Simulation summary

formula; symmetry; case; functional; remark; result
cubic Y3Al5O12; Ia-3d; interstitial Ta (Ta_{i}) diffusion, garnet, +2 charge state, unpaired electrons: 1; HSE06; By the program's test, r2SCAN's top is a crossing of two electronic states, and not a smooth saddle; migration barrier (in all three dimensions) 1.81 eV
cubic ZnTe; F-43m; interstitial P (P_{i}) diffusion, zinc-blende, -1 charge state; HSE06; The final single points moved r2SCAN's barrier by -0.15 eV, so it depends on the k-points, or on which electronic state a run finds; migration barrier (at least along [1 0 -1]) 0.56 eV
TiO2; I41/amd; Br migration by the interstitial mechanism, anatase, charge +1; HSE06; -; migration barrier (in all three dimensions) 0.94 eV
SiC; -; Hf migration by the interstitial mechanism, 4H, charge 0; r2SCAN; "The lowest form's or the saddle's largest moves, in the smaller cell and then in HSE06, add up to over 0.8 Å, so HSE06's value is less sure; this method missed its lab check"; migration barrier (within the (0 0 1) plane) 1.98 eV
monoclinic LuMoO4; C2/c; Lu vacancy diffusion, ion charge: 3, path: the easiest; r2SCAN+U on a learned potential's paths; -; migration barrier 3.21 eV
In2O3; -; V_{In}-mediated Ga_{In} diffusion, bixbyite, -3 charge state; RPA+ on r2SCAN's orbitals; this method missed its lab check; migration barrier (in all three dimensions) 1.91 eV
cubic Cu2O; Pn-3m; interstitial Sb (Sb_{i}) diffusion, cuprite, +1 charge state; r2SCAN; "The lowest form's or the saddle's largest moves, in the smaller cell and then in HSE06, add up to over 0.8 Å, so HSE06's value is less sure; In HSE06, in the smaller cell, the end of a hop relaxed to below the form that HSE06's barrier counts from, so that barrier may be too low by about 0.2 eV"; migration barrier (in all three dimensions) 0.57 eV
GeO2; -; N migration by the interstitial mechanism, rutile, charge +1; CCSD(T) embedded in RPA+; this method missed its lab check; migration barrier (in all three dimensions) 0.92 eV